lithium silver gallium telluride (LiAgGa2Te4) [I-4] by PBEsol+D3(BJ) (remark: doubtful: it includes the strain energy of another functional's geometry) -> energy of formation -0.3 eV/atom